Computed values

(110) MgF2 surface, reaction Mg(NH3)* + 2 F* → Mg vacancy + MgF2(NH3)(g) at a top Mg atom (originally bonded to 5 F), surface area of 1.58 nm² per cell by rev-vdW-DF2//r2SCAN+rVV10 (remark: not checked against measurements) → energy to desorb the etch product 5.54 eV